Simulation summary

Ga4As3N (space group P-43m) by r2SCAN (remark: doubtful: it includes the strain energy of another functional's geometry) -> enthalpy of mixing ΔH_mix from the F-43m end members GaAs and GaN 217.8 meV/atom
tetragonal Ga2AsN (space group P-4m2) by revPBE (remark: doubtful: it includes the strain energy of another functional's geometry) -> enthalpy of mixing ΔH_mix from the F-43m end members GaAs and GaN 320.0 meV/atom